Formula; Case; Functional; Remark; Result
gaseous Ti(CH3)2Cp2; 10 Pa in 100 Pa of N2; unimolecular rate theory on CCSD(T)//PBE0-D3(BJ); the same calculation in ωB97M-V missed its lab check on main-group rates; "upper-limit log10 k_tot (k_tot in s⁻¹), single-step unimolecular dissociation, all channels, 100 °C -3.8; upper-limit log10 k_tot (k_tot in s⁻¹), single-step unimolecular dissociation, all channels, 200 °C -0.4; upper-limit log10 k_tot (k_tot in s⁻¹), single-step unimolecular dissociation, all channels, 300 °C 2.2; upper-limit log10 k_tot (k_tot in s⁻¹), single-step unimolecular dissociation, all channels, 400 °C 4.4; temperature at which the upper bound on the total single-step unimolecular decomposition rate constant reaches 0.01 s⁻¹ 145 °C"
gaseous [CH3][N]1[SiH]2[N]([CH3])[C]12[CH3]; 10 Pa in 100 Pa of N2; unimolecular rate theory on CCSD(T)//PBE0-D3(BJ); "the same calculation in ωB97M-V missed its lab check on main-group rates; faster routes may be missing"; "upper-limit log10 k_tot (k_tot in s⁻¹), single-step unimolecular dissociation, all channels, 100 °C -19.9; upper-limit log10 k_tot (k_tot in s⁻¹), single-step unimolecular dissociation, all channels, 200 °C -11.8; upper-limit log10 k_tot (k_tot in s⁻¹), single-step unimolecular dissociation, all channels, 300 °C -6.5; upper-limit log10 k_tot (k_tot in s⁻¹), single-step unimolecular dissociation, all channels, 400 °C -2.7; temperature at which the upper bound on the total single-step unimolecular decomposition rate constant reaches 0.01 s⁻¹ 425 °C"
gaseous RuO3; 10 Pa in 100 Pa of N2; unimolecular rate theory on r2SCAN-D4//PBE0-D3(BJ); "the same calculation in ωB97M-V missed its lab check on main-group rates; the fastest channel needs a change of spin, so may be far slower; the program warned about an electronic state"; "upper-limit log10 k_tot (k_tot in s⁻¹), single-step unimolecular dissociation, all channels, 100 °C -51.0; upper-limit log10 k_tot (k_tot in s⁻¹), single-step unimolecular dissociation, all channels, 200 °C -37.6; upper-limit log10 k_tot (k_tot in s⁻¹), single-step unimolecular dissociation, all channels, 300 °C -28.9; upper-limit log10 k_tot (k_tot in s⁻¹), single-step unimolecular dissociation, all channels, 400 °C -22.8"
gaseous MoOBr3; 10 Pa in N2 diluent (100 Pa); unimolecular rate theory on CCSD(T)//PBE0-D3(BJ); the same calculation in ωB97M-V missed its lab check on main-group rates; "upper-limit log10 k_tot (k_tot in s⁻¹), single-step unimolecular dissociation, all channels, 100 °C -20.4; upper-limit log10 k_tot (k_tot in s⁻¹), single-step unimolecular dissociation, all channels, 200 °C -13.1; upper-limit log10 k_tot (k_tot in s⁻¹), single-step unimolecular dissociation, all channels, 300 °C -8.6; upper-limit log10 k_tot (k_tot in s⁻¹), single-step unimolecular dissociation, all channels, 400 °C -5.4; temperature at which the upper bound on the total single-step unimolecular decomposition rate constant reaches 0.01 s⁻¹ 570 °C"
gaseous Co(tmeda)Cl2; 10 Pa in 100 Pa of N2, tmeda: tetramethylethylenediamine; unimolecular rate theory on CCSD(T)//PBE0-D3(BJ); the same calculation in ωB97M-V missed its lab check on main-group rates; "upper-limit log10 k_tot (k_tot in s⁻¹), single-step unimolecular dissociation, all channels, 100 °C -15.4; upper-limit log10 k_tot (k_tot in s⁻¹), single-step unimolecular dissociation, all channels, 200 °C -8.2; upper-limit log10 k_tot (k_tot in s⁻¹), single-step unimolecular dissociation, all channels, 300 °C -3.5; upper-limit log10 k_tot (k_tot in s⁻¹), single-step unimolecular dissociation, all channels, 400 °C -0.3; temperature at which the upper bound on the total single-step unimolecular decomposition rate constant reaches 0.01 s⁻¹ 345 °C"
gaseous BH2I; 10 Pa in N2 diluent (100 Pa); unimolecular rate theory on PBE0-D3(BJ); the same calculation in ωB97M-V missed its lab check on main-group rates; "upper-limit log10 k_tot (k_tot in s⁻¹), single-step unimolecular dissociation, all channels, 100 °C -37.8; upper-limit log10 k_tot (k_tot in s⁻¹), single-step unimolecular dissociation, all channels, 200 °C -27.4; upper-limit log10 k_tot (k_tot in s⁻¹), single-step unimolecular dissociation, all channels, 300 °C -20.6; upper-limit log10 k_tot (k_tot in s⁻¹), single-step unimolecular dissociation, all channels, 400 °C -15.9"
gaseous cyclo[C(CH2CH3)(SiCl3)CHCHCHCH]; 10 Pa in 100 Pa of N2; unimolecular rate theory on ωB97M-V//PBE0-D3(BJ); "this method missed its lab check on main-group rates; faster routes may be missing"; "upper-limit log10 k_tot (k_tot in s⁻¹), single-step unimolecular dissociation, all channels, 100 °C -20.1; upper-limit log10 k_tot (k_tot in s⁻¹), single-step unimolecular dissociation, all channels, 200 °C -11.3; upper-limit log10 k_tot (k_tot in s⁻¹), single-step unimolecular dissociation, all channels, 300 °C -5.7; upper-limit log10 k_tot (k_tot in s⁻¹), single-step unimolecular dissociation, all channels, 400 °C -1.7; temperature at which the upper bound on the total single-step unimolecular decomposition rate constant reaches 0.01 s⁻¹ 390 °C"
gaseous MoOBr4; 10 Pa in 100 Pa of N2; unimolecular rate theory on ωB97M-V//PBE0-D3(BJ); "this method missed its lab check on main-group rates; unsure, as CCSD(T) disagrees"; "upper-limit log10 k_tot (k_tot in s⁻¹), single-step unimolecular dissociation, all channels, 100 °C 0.8; upper-limit log10 k_tot (k_tot in s⁻¹), single-step unimolecular dissociation, all channels, 200 °C 3.0; upper-limit log10 k_tot (k_tot in s⁻¹), single-step unimolecular dissociation, all channels, 300 °C 4.3; upper-limit log10 k_tot (k_tot in s⁻¹), single-step unimolecular dissociation, all channels, 400 °C 5.0"
gaseous AlCpCl2; 10 Pa in N2 diluent (100 Pa); unimolecular rate theory on ωB97M(2)//PBE0-D3(BJ); the same calculation in ωB97M-V missed its lab check on main-group rates; "upper-limit log10 k_tot (k_tot in s⁻¹), single-step unimolecular dissociation, all channels, 100 °C -28.5; upper-limit log10 k_tot (k_tot in s⁻¹), single-step unimolecular dissociation, all channels, 200 °C -18.5; upper-limit log10 k_tot (k_tot in s⁻¹), single-step unimolecular dissociation, all channels, 300 °C -11.9; upper-limit log10 k_tot (k_tot in s⁻¹), single-step unimolecular dissociation, all channels, 400 °C -7.3; temperature at which the upper bound on the total single-step unimolecular decomposition rate constant reaches 0.01 s⁻¹ 575 °C"
gaseous SiCl4; 10 Pa in N2 diluent (100 Pa); unimolecular rate theory on r2SCAN-D4//PBE0-D3(BJ); the same calculation in ωB97M-V missed its lab check on main-group rates; "upper-limit log10 k_tot (k_tot in s⁻¹), single-step unimolecular dissociation, all channels, 100 °C -44.3; upper-limit log10 k_tot (k_tot in s⁻¹), single-step unimolecular dissociation, all channels, 200 °C -31.6; upper-limit log10 k_tot (k_tot in s⁻¹), single-step unimolecular dissociation, all channels, 300 °C -23.5; upper-limit log10 k_tot (k_tot in s⁻¹), single-step unimolecular dissociation, all channels, 400 °C -17.9"
gaseous CH3C(CH2)NC(CH3)NC(CH3)CH3; 10 Pa in N2 diluent (100 Pa); unimolecular rate theory on ωB97M-V//PBE0-D3(BJ); "this method missed its lab check on main-group rates; faster routes may be missing"; "upper-limit log10 k_tot (k_tot in s⁻¹), single-step unimolecular dissociation, all channels, 100 °C -26.7; upper-limit log10 k_tot (k_tot in s⁻¹), single-step unimolecular dissociation, all channels, 200 °C -16.8; upper-limit log10 k_tot (k_tot in s⁻¹), single-step unimolecular dissociation, all channels, 300 °C -10.3; upper-limit log10 k_tot (k_tot in s⁻¹), single-step unimolecular dissociation, all channels, 400 °C -5.7; temperature at which the upper bound on the total single-step unimolecular decomposition rate constant reaches 0.01 s⁻¹ 515 °C"
gaseous N2O; 10 Pa in N2 diluent (100 Pa); unimolecular rate theory on r2SCAN-D4//PBE0-D3(BJ); "the same calculation in ωB97M-V missed its lab check on main-group rates; the fastest channel needs a change of spin, so may be far slower"; "upper-limit log10 k_tot (k_tot in s⁻¹), single-step unimolecular dissociation, all channels, 100 °C -20.6; upper-limit log10 k_tot (k_tot in s⁻¹), single-step unimolecular dissociation, all channels, 200 °C -14.3; upper-limit log10 k_tot (k_tot in s⁻¹), single-step unimolecular dissociation, all channels, 300 °C -10.2; upper-limit log10 k_tot (k_tot in s⁻¹), single-step unimolecular dissociation, all channels, 400 °C -7.3; temperature at which the upper bound on the total single-step unimolecular decomposition rate constant reaches 0.01 s⁻¹ 725 °C"
gaseous cyclo[CH(CH2CH3)CH2CH2CH2CH2CH2]; 10 Pa in 100 Pa of N2; unimolecular rate theory on r2SCAN-D4//PBE0-D3(BJ); "the same calculation in ωB97M-V missed its lab check on main-group rates; faster routes may be missing"; "upper-limit log10 k_tot (k_tot in s⁻¹), single-step unimolecular dissociation, all channels, 100 °C -24.4; upper-limit log10 k_tot (k_tot in s⁻¹), single-step unimolecular dissociation, all channels, 200 °C -14.8; upper-limit log10 k_tot (k_tot in s⁻¹), single-step unimolecular dissociation, all channels, 300 °C -8.6; upper-limit log10 k_tot (k_tot in s⁻¹), single-step unimolecular dissociation, all channels, 400 °C -4.3; temperature at which the upper bound on the total single-step unimolecular decomposition rate constant reaches 0.01 s⁻¹ 465 °C"
gaseous WO2I; 10 Pa in 100 Pa of N2; unimolecular rate theory on ωB97M(2)//PBE0-D3(BJ); the same calculation in ωB97M-V missed its lab check on main-group rates; "upper-limit log10 k_tot (k_tot in s⁻¹), single-step unimolecular dissociation, all channels, 100 °C -33.3; upper-limit log10 k_tot (k_tot in s⁻¹), single-step unimolecular dissociation, all channels, 200 °C -23.7; upper-limit log10 k_tot (k_tot in s⁻¹), single-step unimolecular dissociation, all channels, 300 °C -17.5; upper-limit log10 k_tot (k_tot in s⁻¹), single-step unimolecular dissociation, all channels, 400 °C -13.3"
gaseous CH3CHNH; 10 Pa in N2 diluent (100 Pa); unimolecular rate theory on PBE0-D3(BJ); "the same calculation in ωB97M-V missed its lab check on main-group rates; faster routes may be missing"; "upper-limit log10 k_tot (k_tot in s⁻¹), single-step unimolecular dissociation, all channels, 100 °C -33.9; upper-limit log10 k_tot (k_tot in s⁻¹), single-step unimolecular dissociation, all channels, 200 °C -23.2; upper-limit log10 k_tot (k_tot in s⁻¹), single-step unimolecular dissociation, all channels, 300 °C -16.2; upper-limit log10 k_tot (k_tot in s⁻¹), single-step unimolecular dissociation, all channels, 400 °C -11.4; temperature at which the upper bound on the total single-step unimolecular decomposition rate constant reaches 0.01 s⁻¹ 765 °C"
gaseous SiF2; 10 Pa in 100 Pa of N2; unimolecular rate theory on PBE0-D3(BJ); the same calculation in ωB97M-V missed its lab check on main-group rates; "upper-limit log10 k_tot (k_tot in s⁻¹), single-step unimolecular dissociation, all channels, 100 °C -76.3; upper-limit log10 k_tot (k_tot in s⁻¹), single-step unimolecular dissociation, all channels, 200 °C -58.1; upper-limit log10 k_tot (k_tot in s⁻¹), single-step unimolecular dissociation, all channels, 300 °C -46.3; upper-limit log10 k_tot (k_tot in s⁻¹), single-step unimolecular dissociation, all channels, 400 °C -38.0"
gaseous Al(Me-amd)I2; 10 Pa in 100 Pa of N2, Me-amd: N,N'-dimethylacetamidinate; unimolecular rate theory on ωB97M(2)//PBE0-D3(BJ); the same calculation in ωB97M-V missed its lab check on main-group rates; "upper-limit log10 k_tot (k_tot in s⁻¹), single-step unimolecular dissociation, all channels, 100 °C -23.2; upper-limit log10 k_tot (k_tot in s⁻¹), single-step unimolecular dissociation, all channels, 200 °C -15.4; upper-limit log10 k_tot (k_tot in s⁻¹), single-step unimolecular dissociation, all channels, 300 °C -10.3; upper-limit log10 k_tot (k_tot in s⁻¹), single-step unimolecular dissociation, all channels, 400 °C -6.7; temperature at which the upper bound on the total single-step unimolecular decomposition rate constant reaches 0.01 s⁻¹ 600 °C"
gaseous MoO2F2; 10 Pa in N2 diluent (100 Pa); unimolecular rate theory on r2SCAN-D4//PBE0-D3(BJ); the same calculation in ωB97M-V missed its lab check on main-group rates; "upper-limit log10 k_tot (k_tot in s⁻¹), single-step unimolecular dissociation, all channels, 100 °C -61.3; upper-limit log10 k_tot (k_tot in s⁻¹), single-step unimolecular dissociation, all channels, 200 °C -44.9; upper-limit log10 k_tot (k_tot in s⁻¹), single-step unimolecular dissociation, all channels, 300 °C -34.3; upper-limit log10 k_tot (k_tot in s⁻¹), single-step unimolecular dissociation, all channels, 400 °C -27.0"
gaseous RhH(CO)4; 10 Pa in N2 diluent (100 Pa); unimolecular rate theory on ωB97M-V//PBE0-D3(BJ); this method missed its lab check on main-group rates; "upper-limit log10 k_tot (k_tot in s⁻¹), single-step unimolecular dissociation, all channels, 100 °C 5.1; upper-limit log10 k_tot (k_tot in s⁻¹), single-step unimolecular dissociation, all channels, 200 °C 6.0; upper-limit log10 k_tot (k_tot in s⁻¹), single-step unimolecular dissociation, all channels, 300 °C 6.5; upper-limit log10 k_tot (k_tot in s⁻¹), single-step unimolecular dissociation, all channels, 400 °C 6.6"
gaseous MoF4; 10 Pa in N2 diluent (100 Pa); unimolecular rate theory on PBE0-D3(BJ); the same calculation in ωB97M-V missed its lab check on main-group rates; "upper-limit log10 k_tot (k_tot in s⁻¹), single-step unimolecular dissociation, all channels, 100 °C -43.5; upper-limit log10 k_tot (k_tot in s⁻¹), single-step unimolecular dissociation, all channels, 200 °C -30.9; upper-limit log10 k_tot (k_tot in s⁻¹), single-step unimolecular dissociation, all channels, 300 °C -22.8; upper-limit log10 k_tot (k_tot in s⁻¹), single-step unimolecular dissociation, all channels, 400 °C -17.3"
gaseous Al(C2H5)2(hfac); 10 Pa in 100 Pa of N2, hfac: hexafluoroacetylacetonate; unimolecular rate theory on ωB97M-V//PBE0-D3(BJ); "this method missed its lab check on main-group rates; faster routes may be missing"; "upper-limit log10 k_tot (k_tot in s⁻¹), single-step unimolecular dissociation, all channels, 100 °C -13.0; upper-limit log10 k_tot (k_tot in s⁻¹), single-step unimolecular dissociation, all channels, 200 °C -5.9; upper-limit log10 k_tot (k_tot in s⁻¹), single-step unimolecular dissociation, all channels, 300 °C -1.4; upper-limit log10 k_tot (k_tot in s⁻¹), single-step unimolecular dissociation, all channels, 400 °C 1.8; temperature at which the upper bound on the total single-step unimolecular decomposition rate constant reaches 0.01 s⁻¹ 285 °C"
gaseous Ir(EtCp)(CO)2; 10 Pa in N2 diluent (100 Pa); unimolecular rate theory on ωB97M(2)//PBE0-D3(BJ); "the same calculation in ωB97M-V missed its lab check on main-group rates; the fastest channel needs a change of spin, so may be far slower; a ground state's spin is unsure"; "upper-limit log10 k_tot (k_tot in s⁻¹), single-step unimolecular dissociation, all channels, 100 °C -22.4; upper-limit log10 k_tot (k_tot in s⁻¹), single-step unimolecular dissociation, all channels, 200 °C -13.7; upper-limit log10 k_tot (k_tot in s⁻¹), single-step unimolecular dissociation, all channels, 300 °C -8.0; upper-limit log10 k_tot (k_tot in s⁻¹), single-step unimolecular dissociation, all channels, 400 °C -4.0; temperature at which the upper bound on the total single-step unimolecular decomposition rate constant reaches 0.01 s⁻¹ 465 °C"
gaseous RhCp(CO)2; 10 Pa in N2 diluent (100 Pa); unimolecular rate theory on ωB97M(2)//PBE0-D3(BJ); "the same calculation in ωB97M-V missed its lab check on main-group rates; a ground state's spin is unsure"; "upper-limit log10 k_tot (k_tot in s⁻¹), single-step unimolecular dissociation, all channels, 100 °C -14.9; upper-limit log10 k_tot (k_tot in s⁻¹), single-step unimolecular dissociation, all channels, 200 °C -7.9; upper-limit log10 k_tot (k_tot in s⁻¹), single-step unimolecular dissociation, all channels, 300 °C -3.4; upper-limit log10 k_tot (k_tot in s⁻¹), single-step unimolecular dissociation, all channels, 400 °C -0.2; temperature at which the upper bound on the total single-step unimolecular decomposition rate constant reaches 0.01 s⁻¹ 340 °C"
gaseous NbBr5; 10 Pa in N2 diluent (100 Pa); unimolecular rate theory on PBE0-D3(BJ); the same calculation in ωB97M-V missed its lab check on main-group rates; "upper-limit log10 k_tot (k_tot in s⁻¹), single-step unimolecular dissociation, all channels, 100 °C -12.3; upper-limit log10 k_tot (k_tot in s⁻¹), single-step unimolecular dissociation, all channels, 200 °C -6.2; upper-limit log10 k_tot (k_tot in s⁻¹), single-step unimolecular dissociation, all channels, 300 °C -2.6; upper-limit log10 k_tot (k_tot in s⁻¹), single-step unimolecular dissociation, all channels, 400 °C -0.3; temperature at which the upper bound on the total single-step unimolecular decomposition rate constant reaches 0.01 s⁻¹ 325 °C"